Task: estimate the LAK on r²SCAN geometries result for an O atom (bonded to 1 In and 2 Zn at 1.96 to 2.06 Å) in amorphous InGaZnO4 of low density (5.53 g/cm³) (defect-free, quenched sample 5) (remark: such values missed their lab check; a learned potential made the glass; the sign means little, as η is near 1).
Answer: electric quadrupole coupling constant C_Q of the O-17 nucleus 4.89 MHz

Task: estimate the transition-state theory on ωB97M-V//r²SCAN+rVV10 result for the reaction HfCl4 → HfCl3* + Cl* (opening one of the surface's Si-O bonds) on α-cristobalite SiO2(101) surface with 4.9 Cl atoms per nm² (supercell area 1.63 nm², p_gas = 10 Pa) (remark: r2SCAN+rVV10 missed its lab check on sticking probabilities).
Answer: Arrhenius activation energy for reaction from the adsorbed state (250 °C) 2.34 eV, log10(k/s⁻¹) from the adsorbed state at 250 °C -10.9, log10 of the backward rate constant (s⁻¹) at 250 °C 7.2 and log10 of the gross forward rate per site in s⁻¹ at 250 °C, not corrected for the reverse reaction -20.1